Computed values

Compound; Case; Theory; Remark; Result
an antiparallel bilayer of SnS2 on H-MoTe2 in AbA AcB stacking; sites lettered from the bottom, anions in capitals, strained to a common lattice; r2SCAN+rVV10; not checked against measurements; "energy difference ΔE with respect to the AbA BaC stacking order 84.34 meV per unit cell; van der Waals gap (distance between facing atomic planes) 3.993 Å; potential step (top vacuum minus bottom vacuum) -4.0 mV"
α-Al2O3 (0001) (hydroxylated, bridging OH: 15.3 nm⁻²); "Al atom (in CH4Al; bonded to H and C, and to 2 O of the surface) of reacted AlMe (turned into CH4Al (with H from the slab, on O)), coverage 0.73 × 10¹⁴ cm⁻²"; PBEsol ΔSCF on r2SCAN+rVV10 geometries; "its lab check passed, but had no case like this; other products may be lower"; Al 2p3/2 binding energy shift relative to the substrate peak 0.07 eV
a free-standing (100) film of 6 cation layers cut from polar orthorhombic (Pca21) HfO2; polar axis c, with 1 NH3 taken up on each face per 25 Å² cell; r2SCAN+rVV10; "not checked against measurements; sensitive to the arrangement of H"; "mean bond length in cation plane 1 from the higher-E_vac surface 2.117 Å; mean bond length in cation plane 2 from the higher-E_vac surface 2.124 Å; mean bond length in cation plane 3 from the higher-E_vac surface 2.127 Å; mean bond length in cation plane 4 from the higher-E_vac surface 2.125 Å; mean bond length in cation plane 5 from the higher-E_vac surface 2.115 Å; mean bond length in cation plane 6 from the higher-E_vac surface 2.071 Å"
Cl substituting for Al at the metastable form of the coincidence interface of Al3Sc(111) with N-terminated wurtzite AlN(000-1); one solute atom per 1.16 nm², matched at 4:13 surface cells, rotated by 13.9°, AlN strained by 3.2% and 3.2%; DFT (PBEsol); "not checked against measurements; an idealized interface, with no sites tried inside the AlN; the clean interface may be only metastable; the solute relaxes over 1 Å off that site"; ΔE_seg for the lowest-energy segregation site, bulk Al3Sc substitutional reference (negative = attractive) -2.00 eV